{"compound": "an extra Mo atom in amorphous SiOₓ with x = 1.75", "system": "mean over cells' lowest sites", "method": "r2SCAN", "remark": "not checked against measurements; the glass is a bond-switching model; inside a band", "ε(3+/2+) − Ev [eV]": -1.17}
{"compound": "Si dangling bond back-bonded to three O atoms near the interface of SiO2 on Si0.75Ge0.25(001) strained to Si", "system": "3.6 Å into the amorphous SiO2 from interface 2, total charge 0, reaction: Si-H + NH3 → Si-NH2 + H2", "method": "RPBE", "remark": "one path at one site in one model; not checked against measurements", "E(TS) w.r.t. isolated passivated site (q = 0) + gas-phase NH3 [eV]": 1.87}
{"compound": "amorphous Al2O3 with 7.2 OH per nm²", "system": "C atom (bonded to 2 H and 2 C; one of 2 alike) of intact adsorbed BuNH2, coverage 0.90 per nm²", "method": "r2SCAN ΔSCF on r2SCAN+rVV10 geometries", "remark": "not checked against measurements; one small patch, and a learned potential made the glass; the surface is metastable, as it has a lower form", "core-level C 1s binding-energy shift (relative to C bonded to 2 H and 2 C in gaseous BuNH2, a mean over 2 such atoms) [eV]": -0.11, "initial-state part of the C 1s shift (relative to C bonded to 2 H and 2 C in gaseous BuNH2, a mean over 2 such atoms) [eV]": 0.68, "final-state (screening) part of the C 1s shift (relative to C bonded to 2 H and 2 C in gaseous BuNH2, a mean over 2 such atoms) [eV]": -0.79}
{"compound": "reconstructed amorphous SiO2 with free OH, plus 0.7 HCl per nm²", "system": "recoil ejection of Cl from the surface, outward normal impulse on the chlorine atom, bound to 1 surface silicon atom and recessed 0.33 Å from the highest atom, recoil energy 6.906 eV, one trajectory in a 1.45 nm² cell at 0 K", "method": "r2SCAN molecular dynamics", "remark": "a learned potential made the glass", "largest force drawing Cl back toward the surface [eV/Å]": 2.97, "vertical rise Δz of Cl at maximum force [Å]": 1.01, "angle between the flight direction and the surface normal as the Cl comes clear [°]": 38, "in-plane kinetic energy of Cl on leaving the surface [eV]": 0.43, "total kinetic energy of the slab atoms at the moment the Cl comes clear [eV]": 0.39, "maximum substrate atom displacement at the moment of Cl escape [Å]": 0.46}
{"compound": "migration of silver in the plane of the coincidence interface between Rh(111) and the Ti-terminated (111) face of TiN", "system": "16:13 coincidence cell, rotation angle 13.9°, TiN strained by -0.4% and -0.4%", "method": "PBEsol", "remark": "the same calculation in r2SCAN missed its lab check; an idealized interface", "excess energy of Ag on a substitutional site over the most favorable Ag configuration there [eV]": 0.00}
{"compound": "perovskite KTaO3", "system": "(111) film at +2% biaxial strain, space group Cm, pseudocubic axes a ≤ b ≤ c, single domain at 0 K and fixed strain", "method": "r2SCAN+rVV10 with PBEsol's Born charges and ε∞", "remark": "this method missed its lab check; functionals disagree over twofold along one direction; functionals disagree on how polar it is; the cell is polar, so this may be a frozen ferroelectric's response; the soft mode is very sensitive to the pseudopotentials", "mean static dielectric constant ε0": 195, "through-thickness static relative permittivity": 143, "static relative permittivity along the a axis": 241, "static permittivity in the b direction": 241, "εc(0)": 103}
{"compound": "4H-carborundum", "space_group": "P63mc", "system": "rhenium incorporated on the silicon sublattice, 4H polytype, charge +1, spin 1, on the quasi-cubic site of Si, about C3v symmetry, nucleus: C with 4 Si at 1.88 Å, 4.82 Å from the atom with the most spin, mean of 3 alike", "method": "DD-PBE0 on HSE06 geometries", "isotropic HFCC for ¹³C [MHz]": 1.56, "axial component b of the carbon-13 hyperfine tensor (A∥ = a + 2b) [MHz]": 0.42, "site spin magnetisation (Voronoi-cell integration) [electrons]": 0.006}
{"compound": "clean GaN(10-10)", "system": "surface N atom (bonded to 3 Ga, and to Ge of the adsorbate; level with the adsorbate-free surface's top heavy atom) beside reacted GeH4 (split into GeH3 (on N) and H (on Ga)), coverage = 1.01/nm2", "method": "r2SCAN on r2SCAN+rVV10 geometries", "remark": "other products may be lower", "Bader atomic charge q(N) in the electronic ground state [e]": -1.59, "final-state partial charge on N from Bader analysis, including the charge of the core hole [e]": -1.34}